Simulation summary

Formula; Space group; System; Theory; Remark; Result
gaseous InCl2(OSiMe3)⁻; -; doublet, anion of: dichloro(trimethylsiloxo)indium; ωB97X-D3(BJ); -; E_ZPE 3.185 eV
SrTiO3(001) (tetragonal phase, TiO2 termination, no adsorbates); -; "etch step *Ti + *OH + HBr(g) → *Ti-Br + H2O(g) (HBr turning OH into H2O, with its Br going to Ti; once the site has reacted with 1 HBr), lateral cell area of 1.21 nm²"; transition-state theory on r2SCAN+rVV10; "not checked against measurements; a barrierless path may exist; the products lie above the transition state; the reference surface relaxed to a lower form"; "log10 k_ads→TS (s⁻¹) at 25 °C, adsorbed state as reactant 7.8; log10 k_ads→TS (s⁻¹) at 250 °C, adsorbed state as reactant 10.0; log10 k_ads→TS (s⁻¹) at 600 °C, adsorbed state as reactant 11.2"
a-InGaZnO4 (cooling rate 3 K/ps); -; "O atom (neighbours Ga at 1.87 Å (which has 4 O), Zn at 1.93 Å (4 O), Zn at 2.06 Å (4 O), Zn at 2.20 Å (4 O); 2.64 Å from the defect) at an O vacancy (charge +1; the missing O was bonded to 1 In, 1 Ga and 2 Zn; nearest metals Zn at 1.9 Å, Ga at 2.0 Å, In at 2.5 Å, Zn at 2.9 Å and Ga at 3.7 Å)"; LAK on r2SCAN geometries; "not checked against measurements; a learned potential made the glass; this form is never the stable one in HSE06"; "A_iso(¹⁷O) -62.1 MHz; principal value of A(¹⁷O) with the smallest magnitude -51.6 MHz; intermediate-magnitude ¹⁷O A-tensor principal component -52.0 MHz; principal ¹⁷O hyperfine coupling constant of largest magnitude -82.5 MHz"
Al vacancy on the La-terminated (331) surface of C15 Al2La; -; ideal surface with the energetically preferred termination; r2SCAN; "not checked against measurements; uses lower magnetic states in which it wasn't relaxed; this ideal face wouldn't be stable in equilibrium"; "attempt frequency ν_0 (Vineyard) along [-110] 60 THz; magnitude of the imaginary frequency at the saddle point, along [-110] 2.7 THz"
clean Si(100)-p(2×2) with buckled dimers; -; one impact of a neutral 5 eV H atom, at normal incidence, aiming point 0.1 Å from the highest Si atom, line of incidence 0.10 Å from surface Si and 1.82 Å from Si at a depth of 1.4 Å, substrate at 0 K, when the force on the projectile peaks; r2SCAN molecular dynamics; one trajectory, not a mean; "force F exerted on the projectile 40.8 eV/Å; r_NN(projectile–Si) 0.91 Å; depth of the impinging particle referenced to the topmost atom of the host (positive downwards) -0.90 Å; E_kin of the projectile 0.12 eV"
single Mn atom on freestanding 1T-PtS2 monolayer with one S vacancy in the top S layer; -; -; r2SCAN+rVV10; "this method missed its lab check; a lower state that displaces an atom of the sheet isn't counted"; "adsorption energy at the most stable site, relative to the isolated atom (positive = bound) 4.04 eV; energy change on moving one Mn atom from the bulk to its most stable site -0.58 eV; energy of the lowest-energy site referenced to the adatom on the pristine sheet -1.16 eV"
freestanding ZrO2 membrane with (100) faces and 6 cation layers, derived from the monoclinic P21/c polymorph; -; 2 Cl in place of one O, substitution density 1 per 28 Å² on each surface; one-shot HSE06 on r2SCAN+rVV10 orbitals and geometries; "not checked against measurements; the k-mesh can miss a band edge"; "ionization energy averaged over both surfaces 8.50 eV; electron affinity χ (two-surface average) 4.19 eV; computed band gap (counting any surface states) 4.31 eV"
bare TiN(100) substrate compared with an amorphous Si3N4 substrate exposing 4.3 NH2 and 4.3 NH sites per nm²; -; "initial uptake of bis(ethylcyclopentadienyl)ruthenium after the inhibitor trimethoxy(propyl)silane (100 Pa; a full layer wherever it stays), P_prec = 10 Pa"; transition-state theory on r2SCAN+rVV10 (no better than guessing on published processes); "this method missed its lab check on sticking probabilities; first steps on ideal surfaces, not a film's selectivity; one patch of a glass that a learned potential made; the slab has a lower form; this approach missed its lab check on selectivity"; log10(rate on TiN(100) / rate on Si3N4) at 150 °C 2.9
amorphous In-Zn oxide (In:Zn = 1:1); -; "Zn atom (bonded to 4 O and 1 H; to 4 O without the defect; 1.84 Å from the defect) at interstitial H (charge -1; as H on metal; nearest metals Zn at 1.7 Å, Zn at 1.8 Å, In at 2.2 Å, Zn at 3.3 Å and Zn at 3.3 Å)"; r2SCAN; "not checked against measurements; a learned potential made the glass; usually not the lowest form at this charge; includes a lasting rearrangement of the glass; without the cell's charged background, about 0.2 eV higher per unit of positive charge; with the core hole its sign may differ"; "Zn 1s binding energy shift in the initial-state approximation, relative to the Zn mean in the pristine film 0.31 eV; defect-induced initial-state shift in the Zn 1s binding energy of the same atom 0.07 eV"
bare germanium (001) wafer surface, 2×1 reconstructed; -; "reaction C2H4(g) → C2H4* (addition to dangling bonds; one C atom bonds to each site) at neighbouring atoms of two dimers in one row (bare Ge and bare Ge), 2.56 nm² slab cell"; r2SCAN+rVV10; -; "TS bond distance C-Ge, shorter of the two bonds formed in the reaction 2.26 Å; TS bond distance C-Ge, longer of the two bonds formed in the reaction 2.96 Å; lower bound on the magnitude of the imaginary frequency at the transition state 110 cm⁻¹"
an O vacancy near the interface of Al2O3 on 4H-SiC(0001); -; 5.3 Å into the amorphous Al2O3 from interface 2, the C face, (000-1), of 4H-SiC against Al2O3, at a site bonded to 3 Al, Fermi level at the VBM of 4H-SiC, against O2 molecules; r2SCAN; "one site in one model; a lower structure may be missing; not checked against measurements"; ΔE_f, charge state +2 3.19 eV
cubic Rh (rhodium metal); No. 225; substitutional F; r2SCAN; not checked against measurements; formation energy relative to the most stable F site 0.00 eV
Si-C bond breaking by acid hydrolysis (H3O⁺, aqueous) in the SiF3-CH3 cluster model of a low-dielectric-constant organosilicate; -; with 3 extra explicit water molecules and 1 M etchant, via an associative route; LC-ωPBE-D3(BJ)/SMD//B3LYP-D4; "this method missed its lab check; the change with temperature is unreliable; probably too high, as the hydronium must stay beside the bond"; "log10 of the Eyring rate constant per bond (s⁻¹) at 80 °C and 1 M etchant -15.8; log10 of the Eyring rate constant per bond (s⁻¹) at 160 °C and 1 M etchant -12.5"
β-Si3N4(0001) substrate with reactive-site densities of 6.0 NH2/nm² and 6.0 NH/nm²; -; reaction N-H* + Si(nPr)(OMe)3 → N-Si(nPr)(OMe)2* + MeOH (first ligand exchange), 1.50 nm² slab cell; r2SCAN+rVV10; -; "difference in zero-point energy between the transition state and the adsorbed state -0.09 eV; zero-point vibrational energy (ZPVE) correction to the TS energy, relative to the separated reactants -0.07 eV; ΔE_ZPE of adsorption, prior to reaction 0.02 eV; difference in zero-point energy between the separated products and the separated reactants (products minus reactants) -0.04 eV"
neutral P atom interacting with a neutral I atom in vacuum; -; lowest-energy state found, classical scattering from the repulsive branch, as a function of c.m. collision energy; scalar-relativistic ωB97M-V; not checked against measurements; "momentum transfer cross-section σ_mt at a collision energy of 100 eV 4.53 Å²; momentum transfer cross-section σ_mt at a collision energy of 300 eV 2.62 Å²; momentum transfer cross-section σ_mt at a collision energy of 1000 eV 1.32 Å²; momentum transfer cross-section σ_mt at a collision energy of 3000 eV 0.628 Å²"
bimolecular gas-phase insertion step SiF2 + SiH2Cl2 → SiHCl2SiHF2; -; -; CCSD(T)//ωB97X-D3(BJ); -; enthalpy change from reactants to products at 298 K -113.0 kJ/mol